Simulation summary

According to HSE06 (partly with r²SCAN force constants) + T-matrix and Boltzmann transport, P_O in rhombohedral ZnInGaO4 (indium gallium zinc oxide) (R3m, No. 160) (1 × 10²⁰ cm⁻³ defects of charge -1 on oxygen sites surrounded by 3 Ga and 1 Zn, ordered structural model, phonon scattering by carriers ignored) (remark: the same calculation in r2SCAN missed its lab check on dopants that give free carriers; the defect's scattering is probably a little low; the real, disordered material conducts heat much less well) has a mean phonon-defect scattering rate (0.5 THz) of 0.17 ns⁻¹ and a mean phonon-defect scattering rate (1 THz) of 4.4 ns⁻¹.